DFT results

AlGaSb2 [C2/m, #12] by PBE (remark: doubtful) => density of states within about 0.4 eV of the Fermi level 0.395 states/eV per atom